Simulation summary

Within HSE, Ni substituting for Zn in zinc-blende ZnSe [F-43m] (25% Ni) is found to have a net spin moment of the cell of 1.999 μB.
A (110) slab of tetragonal NiNb [P4/mmm, tetragonal] (3.8 Å film) was studied in HISS+SOC, where its computed band gap equals 0.00 eV.
Within SevenNet-0 (machine-learned potential), neutral Ca_{Pt} in hexagonal Pt₃CaB [P6̄m2, hexagonal] (30-atom cell, from the pure elements) is found to have a defect formation energy of 0.28 eV.
Within OFR2, neutral Oᵢ in trigonal Ga₆PAs₂Sb₃ [P3m1, trigonal] (48-atom cell, from the pure elements) (remark: doubtful: it includes the strain energy of another functional's geometry) is found to have a defect formation energy of -1.27 eV.